DFT results

Q: What does rev-vdW-DF2 give for the reaction W(cyclo[CCHCHCHCH])(Cp)* → W(Cp)* + cyclo[CCHCHCHCH]* on W(110)?
A: The W-C distance in the transition state (breaking bond) is 3.32 Å, the magnitude of the transition state's imaginary frequency (rigid slab) is 64 cm-1, the net Bader charge on the adsorbate in the transition state is -1.15 e and the zero-point correction to the forward barrier is -0.03 eV.